Computed values

transition-state theory on HSE06-D3(BJ)//r2SCAN+rVV10 predicts that the reaction MoCl5 → MoCl4* + Cl* at a full inhibitor layer of acetylacetone (enol) (bound by Hacac + OH* → C5H7O2* + H2O; 3.3 per nm²), less one molecule per cell, on amorphous HfO2 with 6.7×10¹⁴ OH/cm² (A = 1.19 nm², P = 10 Pa) (remark: not checked against measurements; from a constrained structure, not a true saddle; its electronic state is in doubt; one patch of a glass that a learned potential made; the inhibitors move aside, over an unknown barrier; the top may be a constrained point on the way into the layer; with estimated vibrations) has a Arrhenius activation energy of the reaction from the adsorbed state (400 °C) of 0.10 eV, a log10 of the rate constant of the reaction from the adsorbed state in s⁻¹ (400 °C) of 11.3 and a log10 of the forward rate per site in s⁻¹, ignoring the reverse reaction (400 °C) of 3.3.
RPBE//r2SCAN+rVV10 predicts that a full inhibitor layer of tris(dimethylamino)(methyl)silane (bound by SiMe(NMe2)3 → SiC7H20N3* + ½ H2) on clean TiN(100) (1.78 nm² periodic slab, molecular surface concentration 1.1 nm⁻²) (remark: r2SCAN+rVV10 missed its lab check on layers' densities and losses; its electronic state is in doubt; this layer may not form) has a mean reaction energy per molecule of 1.79 eV.